| compound | symmetry | method | first-neighbor distance r(V–O) [Å] | first-neighbor distance r(Pm–O) [Å] | first-neighbor distance r(Pr–O) [Å] |
|---|---|---|---|---|---|
| PrPmV₂O₈ | I4̄m2, No. 119 | r2SCAN | 1.71 | 2.41 | 2.43 |